Crystal	Symmetry	System	Method	Mean outward shift of the defect site's first shell of neighbours [Å]	Largest shift of a host atom [Å]
wurtzite CdTe	-	Te$_{\mathrm{Cd}}^{0}$ defect, 36-atom cell	DFT-PBE	0.190	0.279
tetragonal Hf$_2$PtNiGe$_2$	P-4m2	Ni$_{\mathrm{Pt}}^{0}$ defect, 24-atom cell	DFT-r2SCAN	-0.071	0.076
tetragonal GaAl$_3$P$_2$Sb$_2$	P-4m2	Va$_{\mathrm{Ga}}^{0}$ defect, 32-atom cell	DFT-PBE	-0.379	0.388
monoclinic In$_5$PAs$_3$Sb	Cm	Va$_{\mathrm{As}}^{0}$ defect (site 2 of 3), 30-atom cell	DFT-r2SCAN	-0.291	0.864
CuBiOTe	P4/nmm	neutral Te-on-Bi antisite, 32-atom cell	DFT-PBE	-0.103	0.106
trigonal TaWMoN$_3$	P3m1	Mo$_{\mathrm{W}}^{0}$ defect, 24-atom cell	DFT-PBEsol	0.018	0.020
rhombohedral MgNi$_4$S$_8$	R-3m	Va$_{\mathrm{S}}^{0}$ defect (3-fold site), 26-atom cell	DFT-PBE	0.173	0.290
layered CoLiO2	-	neutral missing cobalt atom, 28 atoms per supercell	DFT-PBE	0.178	0.191
Li2ZrN2	P-3m1	neutral Li vacancy, 45-atom cell	DFT-PBE	-0.080	0.274
CsCl-type RuAl	-	Al$_{\mathrm{Ru}}^{0}$ defect, 32-atom cell	DFT-r2SCAN	0.110	0.110
rhombohedral In$_2$NS	R-3m	S$_{\mathrm{N}}^{0}$ defect, 28-atom cell	DFT-PBE	0.218	0.227
orthorhombic CoNi$_3$Si$_8$	Pmmm	Va$_{\mathrm{Ni}}^{0}$ defect (site 1 of 2), 24-atom cell	DFT-r2SCAN	-0.110	0.141
monoclinic ordered Ta$_{1.5}$Nb$_{0.5}$O$_5$	Pm	Va$_{\mathrm{O}}^{0}$ defect (site 8 of 10), 28-atom cell	DFT-PBE	-0.017	0.132
orthorhombic PtSi	-	Va$_{\mathrm{Pt}}^{0}$ defect, 32-atom cell	DFT-r2SCAN	-0.109	0.242
ceria (CeO2)	Fm-3m	neutral Ce vacancy, 24-atom cell	DFT-PBE	0.116	0.116
tetragonal HfZr$_2$SiO$_8$	I-4	Si$_{\mathrm{Zr}}^{0}$ defect (8-fold site), 24-atom cell	DFT-PBEsol	-0.070	0.872
In3P2As	I-4m2	neutral In vacancy (next to 4 P), 30-atom cell	DFT-PBEsol	-0.226	0.227
ScCd3	P63/mmc	neutral Cd-on-Sc antisite, 24-atom cell	DFT-r2SCAN	-0.001	0.089
rutile VO$_2$	P4$_2$/mnm	Va$_{\mathrm{O}}^{0}$ defect, 24-atom cell	DFT (LDA)	0.321	0.366
rhombohedral Hf$_2$Zr$_2$C$_3$N	R3m	Va$_{\mathrm{C}}^{0}$ defect (next to 6 Hf), 32-atom cell	DFT-PBEsol	0.067	0.080
orthorhombic ordered W$_{0.25}$Mo$_{0.75}$S$_2$	Pmm2	S$_{\mathrm{Mo}}^{0}$ defect (site 2 of 3), 24-atom cell	PBE+D3(BJ)	0.018	0.054
rhombohedral PbSnSTe	R3m	Va$_{\mathrm{Sn}}^{0}$ defect, 28-atom cell	DFT-PBE	0.079	0.296
InGaAlN3	P3m1	neutral N vacancy (next to 3 Al and 1 In), 36-atom cell	DFT-PBE	0.047	0.332
BiSb5Se3Te6	P1	neutral Se-on-Sb antisite (site 1 of 5), 30-atom cell	PBE+D3(BJ)	-0.007	0.230
monoclinic In$_2$AlGaN$_4$	Pm	In$_{\mathrm{Ga}}^{0}$ defect, 32-atom cell	DFT (LDA)	0.164	0.171
Ge3Si5	R3m	neutral Ge vacancy (site 1 of 3), 32-atom cell	DFT-PBE	-0.159	0.376
trigonal GeSi$_{11}$	P3m1	Si$_{\mathrm{Ge}}^{0}$ defect, 48-atom cell	DFT-PBEsol	-0.034	0.042
orthorhombic TaMo$_3$S$_8$	Pmm2	Va$_{\mathrm{Mo}}^{0}$ defect (site 3 of 3), 24-atom cell	PBE+D3(BJ)	0.044	0.095
monoclinic Ge$_6$Si	C2/m	Va$_{\mathrm{Ge}}^{0}$ defect (site 2 of 6), 42-atom cell	DFT-PBE	-0.354	0.425
monoclinic AlBN$_2$	Cm	Va$_{\mathrm{B}}^{0}$ defect (site 2 of 2), under -0.5% of biaxial strain in the (001) plane (on the ordered crystal's own axes), 32-atom cell	DFT-PBE	0.207	0.294
cubic ReO$_3$	-	Va$_{\mathrm{O}}^{0}$ defect, 32-atom cell	DFT-PBEsol	0.019	0.074
cubic Mn$_2$O$_3$	-	Va$_{\mathrm{Mn}}^{0}$ defect (site 1 of 2), 40-atom cell	DFT-PBEsol	0.314	0.372